DFT results

r²SCAN run on indium zinc oxide (amorphous, 1 In per 2 Zn), In atom (bonded to 5 O; to 6 O without the defect; 2.50 Å from the defect) at an O vacancy (charge 0; the missing O was bonded to 2 In and 2 Zn; nearest metals In at 1.5 Å, Zn at 1.9 Å, Zn at 2.4 Å, In at 2.5 Å and Zn at 2.9 Å) (remark: not checked against measurements; a learned potential made the glass; includes a lasting rearrangement of the glass; with the core hole its sign may differ) finished: initial-state In 1s core-level binding energy shift relative to the In average in the defect-free film = 0.36 eV, In 1s binding energy shift in the initial-state approximation, relative to the same atom without the defect = 0.38 eV